First-principles data

compound & space group & functional & theoretical bandgap [eV] \\
\hline
perovskite CaCsF$_3$ & - & HSE06 & 9.24 \\
triclinic Zn$_{19}$SnC$_{20}$N$_{40}$ & P1 & HSE06 & 4.06 \\
triclinic TcW$_7$TaLu$_{15}$O$_{48}$ & P1 & HSE06 & 3.09 \\
antifluorite K2O & Fm-3m & DD-r2SCANH & 4.82 \\